First-principles data

An O atom (bonded to 3 In and 1 Zn at 2.02 to 2.47 Å) in amorphous In-Ga-Zn oxide (In:Ga:Zn = 4:1:1) (defect-free, quenched sample 6) was studied in r2SCAN with semicore states (remark: such values missed their lab check; a learned potential made the glass), where its C_Q(¹⁷O) equals 2.33 MHz. Within DFT (r2SCAN), an O atom (bonded to 3 Zn; 2.82 Å from the defect) at an O vacancy holding one H (charge +1; as H on metal; the missing O was bonded to 1 Ga and 3 Zn; nearest metals Ga at 1.8 Å, Zn at 2.0 Å, Zn at 2.5 Å, Zn at 2.7 Å and Ga at 3.2 Å) in amorphous GaZnO_x (Ga/Zn = 1/5) (remark: not checked against measurements; a learned potential made the glass; without the cell's charged background, about 0.2 eV higher per unit of positive charge; with the core hole its sign may differ) is found to have an initial-state contribution to the O 1s binding energy shift from the average over O atoms in the defect-free film of -0.13 eV and a ΔE_B(O 1s, initial state) with respect to the same site in the defect-free cell of 0.06 eV. the surface reaction CH₂C(CH)CH_ads → CH₂CCH_ads + CH_ads at the Al/Ru-terminated (110) surface of RuAl was studied in rev-vdW-DF2, where its C–C distance at the transition state (breaking bond) equals 2.07 Å, its absolute value of the transition-state imaginary frequency, frozen slab equals 235 cm^-1, its net QTAIM charge on the adsorbate in the transition state equals -1.48 e and its zero-point energy correction to the forward activation energy equals -0.04 eV. Within transition-state theory with Eckart tunneling on PW6B95-D3(BJ)//ωB97X-D3(BJ), the gas-phase abstraction reaction of Cl atoms with Nb(CH₃)₃Cl₂ to give Nb(CH₂)(CH₃)₂Cl₂ and HCl (remark: not checked against measurements) is found to have a log₁₀ of the second-order rate constant (cm³ molecule⁻¹ s⁻¹) in the infinite-pressure limit at 100 °C of -9.4, a log₁₀ of the second-order rate constant (cm³ molecule⁻¹ s⁻¹) in the infinite-pressure limit at 200 °C of -9.5, a log₁₀ of the second-order rate constant (cm³ molecule⁻¹ s⁻¹) in the infinite-pressure limit at 300 °C of -9.7 and a log₁₀ of the second-order rate constant (cm³ molecule⁻¹ s⁻¹) in the infinite-pressure limit at 400 °C of -9.8. The etch step (*O)3Si(OH) + HF(g) + H2O(g) → (*O)2SiF(OH) + *OH + H2O(g) (HF breaking the Si-O back bond, with H2O as the proton's relay) on amorphous SiO2 with 2.1 OSiMe3 and 2.1 OH per nm² (at the Si that starts bonded to O at 1.60, O at 1.61, O at 1.62 and O at 1.65 Å, whose 1.61 Å bond breaks, 1.45 nm² cell) was studied in HSE06-D3(BJ)//r2SCAN+rVV10 with a ωB97M-V cluster correction (remark: r2SCAN+rVV10 missed its lab check on barriers; a higher saddle may lie on the way; a lower path may exist; one patch of a glass that a learned potential made; one site of one small amorphous model), where its activation energy from the adsorbed state equals 1.50 eV and its transition-state energy minus the sum of the isolated reactant energies equals 0.43 eV. A nearest-neighbor La_Al–Hᵢ pair in α-aluminum oxide (R3̄c) (charge 0, spin 1/2, about C1 symmetry, nucleus: O with 4 Al at 1.87 to 1.97 Å and 1 H at 2.02 Å, 2.02 Å from the atom with the most spin) was studied in hybrid DFT (HSE06) (remark: this charge is never the stable one), where its ¹⁷O isotropic hyperfine coupling constant equals -42.9 MHz, its ¹⁷O anisotropic HFCC A_aniso (A∥ = A_iso + 2A_aniso) equals -10.3 MHz, its electric quadrupole interaction constant eQV_zz/h of O-17 equals 2.32 MHz, its η_Q equals 0.55, its atomic spin population (Voronoi partitioning) equals 0.056 electrons and its s-projected spin magnetization within the atom's PAW sphere equals 0.005 electrons. Within LAK on r2SCAN geometries, a Ga atom (bonded to 5 O at 1.89 to 2.03 Å) in amorphous In-Ga-Zn-O (In:Ga:Zn = 2:1:3) (defect-free, quenched sample 4) (remark: such values missed their lab check; a learned potential made the glass) is found to have a C_Q(⁷¹Ga) of 21.5 MHz. An O atom (neighbours Ga at 1.97 Å (which has 4 O), Ga at 2.10 Å (5 O), In at 2.12 Å (6 O), In at 2.23 Å (7 O); 1.89 Å from the defect) at an O vacancy (charge +2; the missing O was bonded to 2 In and 1 Ga; nearest metals Ga at 2.0 Å, In at 2.3 Å, In at 2.5 Å, Ga at 2.7 Å and In at 3.0 Å) in amorphous InGaO_x (In/Ga = 2/1) was studied in LAK ΔSCF on r2SCAN geometries (remark: not checked against measurements; a learned potential made the glass; without the cell's charged background, about 0.2 eV higher per unit of positive charge), where its oxygen 1s core-level binding energy minus its mean value in the film without defects equals 0.77 eV. Within RPBE, titania (TiO₂) (I4₁/amd) (anatase structure, in tension along [100], other stresses relaxed) is found to have a true stress in tension at 1% strain of 1.74 GPa and a true stress in tension at 2.5% strain of 4.27 GPa. Within HSE06-D3(BJ) on r2SCAN+rVV10 geometries, the AbC CbA-stacked antiparallel heterobilayer of CdCl₂ (top) and HfSe₂ (bottom) (sites lettered from the bottom, anions in capitals, strained to a common lattice) (remark: not checked against measurements) is found to have a ΔV (top vacuum − bottom vacuum) of 59.5 mV. An ordered alloy with Si substituting for 1 of 2 Ge atoms in germanium (Ge) (Fd3̄m) (neutral GeSi cell of symmetry F-43m) was studied in DFT (r2SCAN) (remark: good to about 1 Å³), where its ΔV per Si atom vs. the undoped host equals -3.2 Å³. A free-standing 1.1 nm thick (100) film of CuAl2 (I4/mcm) (11 atomic layers, both faces Al-terminated and cut 1.09 Å above the next Al layer, with 3.5 F atoms/nm² adsorbed in an ordered layer on the top face, 300 K, current along [001]) was studied in DFT (r2SCAN) (remark: not checked against measurements; partly reconstructed from the ideal cut), where its G_ball/W (ΔE_F = -0.2 eV) equals 12.4 G₀/nm, its G_ball/W (ΔE_F = -0.1 eV) equals 12.4 G₀/nm, its G_ball/W (ΔE_F = +0.1 eV) equals 10.9 G₀/nm and its G_ball/W (ΔE_F = +0.2 eV) equals 10.5 G₀/nm. Within DFT (r2SCAN), Nb (Im-3m) (in tension along [111], other stresses relaxed) is found to have a true stress in tension at 1% strain of 0.40 GPa, a true stress in tension at 2.5% strain of 1.16 GPa, a true stress in tension at 3.8% strain of 1.59 GPa, a true stress in tension at 4.4% strain of 1.69 GPa, a true stress in tension at 5% strain of 1.73 GPa and a true stress in tension at 7.5% strain of 3.40 GPa. Within TASK on r2SCAN geometries, Si_Zn-doped Zn₂SnO₄ (P₄₁₂₂) at 6.25% site fraction, 1.5×10²¹ Si/cm³ (periodic array of neutral dopants, site beside 4 O, at the undoped r2SCAN lattice, site symmetry 2, no spin-orbit coupling) (remark: the same calculation in HSE06 missed its lab check; another form is close in energy, and other methods may prefer it) is found to have a Burstein–Moss shift of the undoped host at the same electron concentration in the rigid-band approximation of 1.800 eV, an optical effective mass m*_opt from rigidly filling the undoped host's conduction band with as many electrons of 0.619 m_e and an unscreened plasma frequency ħω_p (rigid-band model of the undoped host, same electron density) of 2.62 eV. An In atom (bonded to 4 O and 1 H; to 5 O without the defect; 2.26 Å from the defect) at an O vacancy holding one H (charge +1; as H on metal; the missing O was bonded to 3 In and 1 Ga; nearest metals Ga at 1.7 Å, In at 2.4 Å, In at 2.4 Å, In at 2.8 Å and Zn at 3.5 Å) in amorphous In-Ga-Zn-O (In:Ga:Zn = 5:1:6) was studied in DFT (r2SCAN) (remark: not checked against measurements; a learned potential made the glass; without the cell's charged background, about 0.2 eV higher per unit of positive charge; with the core hole its sign may differ), where its initial-state contribution to the In 1s binding energy shift from the average over In atoms in the defect-free film equals 0.05 eV and its ΔE_B(In 1s, initial state) with respect to the same site in the defect-free cell equals 0.41 eV. Within rev-vdW-DF2, the dissociation of adsorbed AlH(N(CH₃)₃) into adsorbed AlH and adsorbed N(CH₃)₃ on Al-terminated NiAl(100) (remark: this method missed its lab check; only an estimate, as no saddle converged) is found to have an energy barrier for the surface reaction from the adsorbed initial state of 0.88 eV.